DFT results

orthorhombic LiGd₂Ge₂Si (Pnnm) by PBE+U => ΔEf -0.65 eV/atom
rhombohedral GaAlO₃ (R32), ordering with R32 symmetry, 29% of pairs unlike by MACE-MPA-0+D3(BJ) (machine-learned potential) => ΔEf -2.66 eV/atom